At the r²SCAN level, ZnAuMgCa (F-43m) shows a Ca 3d partial density of states at the Fermi level per eV per Ca atom of 0.74, an Au 5d partial density of states at the Fermi level per eV per Au atom of 0.053 and a Zn 3d partial density of states at the Fermi level per eV per Zn atom of 0.004.

At the r²SCAN level, RhPt2Ga2 (P-3m1) shows a Rh 4d partial density of states at the Fermi level per eV per Rh atom of 0.29, a Pt 5d partial density of states at the Fermi level per eV per Pt atom of 0.14, a Ga 4s partial density of states at the Fermi level per eV per Ga atom of 0.027 and a Ga 4p partial density of states at the Fermi level per eV per Ga atom of 0.11.

At the r²SCAN level, ordered SrIn2.5Al1.5 (P-4m2) shows a Sr 4d partial density of states at the Fermi level per eV per Sr atom of 0.15, an In 5s partial density of states at the Fermi level per eV per In atom of 0.053, an In 5p partial density of states at the Fermi level per eV per In atom of 0.16 and an Al 3p partial density of states at the Fermi level per eV per Al atom of 0.17.

At the r2SCAN+rVV10 level, Ag3SrSe3 (R-3) shows an Ag 4d partial density of states at the Fermi level per eV per Ag atom of 0.36, a Sr 4d partial density of states at the Fermi level per eV per Sr atom of 0.17 and a Se 4p partial density of states at the Fermi level per eV per Se atom of 1.05.

According to r2SCAN+rVV10, AuSe2H (C2/m) has an Au 5d partial density of states at the Fermi level per eV per Au atom of 0.021, a H 1s partial density of states at the Fermi level per eV per H atom of 0.001 and a Se 4p partial density of states at the Fermi level per eV per Se atom of 0.072.

At the r²SCAN level, InPtZr (P-62c) shows a Zr 4d partial density of states at the Fermi level per eV per Zr atom of 0.62, a Pt 5d partial density of states at the Fermi level per eV per Pt atom of 0.15, an In 5s partial density of states at the Fermi level per eV per In atom of 0.013 and an In 5p partial density of states at the Fermi level per eV per In atom of 0.16.

At the r²SCAN level, Zr7In3 (C2/m) shows a Zr 4d partial density of states at the Fermi level per eV per Zr atom of 1.21, an In 5s partial density of states at the Fermi level per eV per In atom of 0.024 and an In 5p partial density of states at the Fermi level per eV per In atom of 0.31.

According to r²SCAN, Pt6CaB3 (Cm) has a Ca 3d partial density of states at the Fermi level per eV per Ca atom of 0.11, a Pt 5d partial density of states at the Fermi level per eV per Pt atom of 0.22 and a B 2p partial density of states at the Fermi level per eV per B atom of 0.29.